First-principles data

According to RPBE, S on the Si site at the (113) twin boundary in C54 TiSi2 (Γ = 1/0.72 atoms/nm², orthorhombic axes labelled so that a < b < c) (remark: not checked against measurements) has a segregation energy from a substitutional site in bulk TiSi2 (negative if bound) (most stable site) of -0.32 eV.